First-principles data

NaAs (P212121), (100) surface, 14.8 Å film by PBEsol -> average nearest-neighbor distance 2.685 Å, slab thickness between the outermost nuclei 13.33 Å, shortest nearest-neighbor distance 2.357 Å
LuYOsAg(110) slab (F4̄3m, #216), 9.7 Å thin film by PBEsol -> average nearest-neighbor distance 2.842 Å, slab thickness between the outermost nuclei 7.438 Å, shortest nearest-neighbor distance 2.738 Å
diamond cubic Si(111) slab (Fd3̄m, #227), H-terminated 15.8 Å slab by PBE -> z_max − z_min of the non-H nuclei in the slab 13.35 Å, smallest separation between two non-hydrogen atoms 2.359 Å
cubic GaP by PBE+D3(BJ) -> highest phonon frequency at q = 0 for the cell used in the calculation 366.7 cm^-1
Pb₂ZrHfO₆ (I4/m, #87) by SevenNet-0 (machine-learned potential) -> enthalpy of formation -2.5 eV per atom
Ta₈Si₇C (Fm3̄m, #225) by PBE -> enthalpy of formation -0.1 eV per atom
Nb6AlGa (Pm-3) by r2SCAN -> average DOS within approximately ±0.4 eV of the Fermi level 1.179 states/eV per atom
VReSeS3, sheet by MS2 (remark: doubtful) -> E_vac − E_VBM 5.3 eV